- AgMg<sub>2</sub> (P-62m): r2SCAN Drude plasma frequency 6.22 eV, r.m.s. Fermi speed 9.68 ×10⁵ m/s, ρ·λ 13.1 ×10⁻¹⁶ Ω m², lowest Drude plasma frequency 5.56 eV, highest plasma frequency ω<sub>p</sub> in any direction 6.53 eV, resistivity–mean free path product along the best axis 12.5 ×10⁻¹⁶ Ω m²
- Ti<sub>2</sub>ZrCaO<sub>7</sub> (C2): r2SCAN electron DOS mass m<sub>de</sub> 7.3 m₀, effective density of states in the conduction band at 300 K 4.9e+20 cm^-3, CB1–CB2 separation 0.05 eV, hole effective mass 2.9 m₀, density of states effective mass of holes 3.5 m₀, N<sub>V</sub> (300 K) 1.7e+20 cm^-3
- PdHoAs (Pnma): r2SCAN bulk modulus B<sub>0</sub> 119 GPa
- thallium(I) thiocyanate (TlSCN) (Pbcm): r2SCAN electron effective mass along [001] 0.32 m₀, conduction-band effective mass along b 0.50 m₀, conduction-band effective mass along a 0.77 m₀
- silver orthogermanate (Ag<sub>4</sub>GeO<sub>4</sub>) (P-1): HSE06 calculated lowest direct bandgap 1.06 eV, calculated E<sub>g</sub>^SOC 0.97 eV, calculated direct gap E<sub>g</sub>,dir with spin-orbit coupling included 1.04 eV
- Sn<sub>2</sub>AuPdBa (P4/nmm): r2SCAN imaginary dielectric function ε<sub>2</sub> (interband only) at 0.5 eV 33, imaginary dielectric function ε<sub>2</sub> (interband only) at 0.75 eV 34, imaginary dielectric function ε<sub>2</sub> (interband only) at 1 eV 38, imaginary dielectric function ε<sub>2</sub> (interband only) at 1.25 eV 36, imaginary dielectric function ε<sub>2</sub> (interband only) at 1.5 eV 17, imaginary dielectric function ε<sub>2</sub> (interband only) at 2 eV 13
- CrBiGeO<sub>6</sub> (P4<sub>2</sub>nm): r²SCAN+U minimum Ge–O interatomic distance 1.89 Å, minimum Cr–O interatomic distance 1.98 Å, minimum Bi–O interatomic distance 2.09 Å
- Hf2Mn3Ir (R-3m): r2SCAN fractional change in magnetic moment per fractional change in volume 1.40, K 138 GPa